Computed values

Task: estimate the LAK on r2SCAN geometries result for an O atom (neighbours Ga at 1.87 Å (which has 4 O), Ga at 1.93 Å (5 O), In at 2.09 Å (5 O); 2.91 Å from the defect) at an O vacancy holding one H (charge +1; as H on metal; the missing O was bonded to 2 In and 1 Ga; nearest metals Ga at 1.8 Å, In at 2.2 Å, In at 3.0 Å, Ga at 3.7 Å and Ga at 3.7 Å) in amorphous InGaZnO4 (remark: such values missed their lab check; a learned potential made the glass).
Answer: ¹⁷O C_Q 4.18 MHz and electric field gradient asymmetry parameter 0.22

Q: What does HSE06 on r2SCAN geometries give for an O atom (bonded to 3 In and 1 Zn at 1.99 to 2.63 Å) in amorphous multicomponent oxide with In, Ga and Zn cations in a mole ratio of 10:1:1 (quenched, defect-free, sample ID 4) (remark: such values missed their lab check; a learned potential made the glass)?
A: The ¹⁷O C_Q is 3.68 MHz.